Calculated properties

[DFT (PBE)] cesium copper chloride (CsCuCl5) in C2/c: largest atomic magnetic moment = 0.51 μ_B, magnetization = 0.05 T, energy gain of the FM state over the most stable alternative spin configuration = 0.0 meV per magnetic atom
[r2SCAN+rVV10] indium tantalum chloride (InTaCl6) in C2/c: total magnetic moment per atom = 0.0 μB per atom
[r2SCAN meta-GGA] CaAlO(BO3) in Pnma: total magnetic moment per atom = 0.0 μB per atom
[r2SCAN meta-GGA] La-Y-Os-Pb compound La4Y2OsPb2 in Immm: total magnetic moment per atom = 0.0 μB per atom
[DFT (PBE)] manganese rhodium silicide (MnRhSi) in P-62m: cell volume per atom = 14 Å³/atom
[r2SCAN+rVV10] Pb2CdWO6 in Pmn21: formation energy = -1.8 eV per atom
[r2SCAN+rVV10] copper manganese oxide (CuMn2O4) in P2/m: crystallographic density D_x = 4.60 g/cc, energy relative to the most stable decomposition products = 65 meV/atom, crystal binding energy relative to isolated atoms = 4.92 eV per atom [measured: CuMn2O4 (Fd-3m): density = 5.01 g/cm³]
[HSE06 hybrid DFT] ordered Cs0.6Rb0.4Br0.4Cl0.6 in I4/mmm: theoretical direct band gap = 6.17 eV